Simulation summary

Formula, System, Functional, Remark, A_iso(¹³⁹La) [MHz], Lanthanum-139 axial hyperfine parameter b (with A∥ = a + 2b) [MHz]
A-lanthana, "pair made of a germanium-on-lanthanum substitution and an yttrium-on-lanthanum substitution, charge 0, spin 1/2, about Cs symmetry, nucleus: La with 7 O at 2.34 to 2.70 Å, 3.45 Å from the atom with the most spin, mean of 2 alike", HSE06 hybrid DFT, this charge is never the stable one; the isotropic part lacks core polarization, 16.3, 0.73